DFT results

When Pd7PtRe (space group Imm2) is calculated with PET-OMat-S (machine-learned potential), the E_f is -0.03 eV/atom.
When TaNbW6S12Se4 (space group Imm2) is calculated with GFN1-xTB (tight binding), the theoretical band gap is 0.00 eV.
When GaInO6Sc2 (space group R3) (+0.75% strain applied along the [11-20] axis) is calculated with r2SCAN meta-GGA, the mean transverse strain ε_trans is -0.257 %.
When Fe3MnNi8 (space group Fmmm) ([001]–[010] shear strain: +4.5%) is calculated with WC, the magnetization M is 1.35 μ_B/atom.
We ran SevenNet-0 (machine-learned potential) on Ir6TiV (space group P-6m2) and found that its mean atomic volume is 14.4 Å³ per atom.
We ran vdW-DF-cx on CoInMgPt (space group P4/mmm) (remark: doubtful: it includes the strain energy of another functional's geometry) and found that its E_f is -0.25 eV/atom.
We ran BLYP on FeMoV2 (space group Fm-3m) (remark: doubtful) and found that its mean carrier speed at the Fermi energy is 2.159 10⁵ m/s.
When Cd2Hg3Te5 (space group R3m) is calculated with PET-MAD-S 1.6+D3(BJ) (machine-learned potential), the K0 is 41 GPa.
We ran evGW0@r2SCAN on Br2ClCs2Hg2I3 (space group Pm) (-1.6% strain applied along the [001] axis) and found that its theoretical band gap is 4.19 eV.
We ran BLYP on BaPtHgGa2 (space group I-4m2) and found that its mean atomic volume is 25.7 Å³ per atom.
When LiLu2NbO6 (space group P2_1/c) is calculated with DSH, the theoretical band gap is 6.55 eV.
When GaSn (space group P-6m2) is calculated with MS-PBEl, the mean atomic volume is 22.5 Å³ per atom.
When C6Cl2N2S4 (space group P2_1/c) is calculated with rVV10 (remark: doubtful), the hole eff. mass (directional harmonic avg.) is 3.577 m_0.
When BSn3Zr5 (space group P6_3/mcm) is calculated with r2SCAN meta-GGA, the E_f is -0.75 eV/atom.
We ran GGA-PBEsol on Co2AuCu2In (space group P3m1) (at 8 GPa) and found that its length of lattice vector a is 4.145 Å, its c lattice constant is 5.155 Å, its crystal density is 12.05 g cm⁻³, its average nearest-neighbour interatomic distance is 2.509 Å, its shortest bond length from Co to its first coordination sphere is 2.504 Å and its maximum distance from Co to its first-shell neighbors is 2.922 Å.
When Al3Ga2Li3Pd (space group P-62m) is calculated with GGA-PBEsol, the mean atomic volume is 15.2 Å³ per atom.
When Au2Ca3Mg2P4 (space group P-3m1) is calculated with PET-OMAD-S (machine-learned potential), the mean atomic volume is 20.6 Å³ per atom.
When Pd5Pt (space group P-62m) is calculated with HSE06 hybrid DFT, the mean atomic volume is 15.0 Å³ per atom.
When AuO2Rh (space group P6_3/mmc) is calculated with N12 (remark: doubtful), the total (electronic + ionic) dielectric constant is 15.0.
When Ag3Pt4Sn (space group I4/mmm) ((110)-plane biaxial strain: -1.2%) is calculated with PET-OMAD-S (machine-learned potential), the ΔE vs. the undeformed cell is 3.083 meV atom⁻¹ and the average in-plane normal stress (+ tensile, − compressive) is -2.524 GPa.
When Hg2Te3Zn (space group P-3m1) is calculated with rSCAN (remark: doubtful), the density of states within about 0.2 eV of the Fermi energy is 0.481 states/eV per atom.
When CN2NbZr3 (space group Imm2) is calculated with PET-OMat-S (machine-learned potential), the Hill-averaged shear modulus GH is 120.6 GPa, the E_Hill is 301.7 GPa, the Poisson's ratio (Hill) is 0.251, the longitudinal wave speed cL in a polycrystal is 7.195 km/s, the aggregate shear-wave velocity VS is 4.146 km/s and the elastic-constant Debye temperature TD is 572.1 K.
We ran PET-MAD-S 1.6 (machine-learned potential) on LiGe2 (space group R-3m) (+3% uniaxial strain along [0001]) and found that its mean atomic volume is 20.6 Å³ per atom.
We ran WC on GeO6SiSn (space group P1) (biaxially strained by +2.4% in the (010) plane, cell otherwise fixed) and found that its theoretical band gap is 2.95 eV.